Calculated properties

formula, space group, system, theory, result
tetragonal Ti₆CN₂, P4₂/mnm, "neutral carbon monovacancy, C-rich limit", r2SCAN meta-GGA, ΔE_f 2.6 eV
Mg₀.₅Zn₀.₅GeO₃, R3̄, random substitutional alloy, r2SCAN meta-GGA, cell volume per atom 10 Å³/atom